Simulation summary

At the DFT (PBE) level, Ga4N3P [P3m1] shows a volume per atom of 13.8 Å^3/atom.

According to r²SCAN+rVV10, an ultrathin sheet of germanium selenide has an ionization potential of 4.65 eV.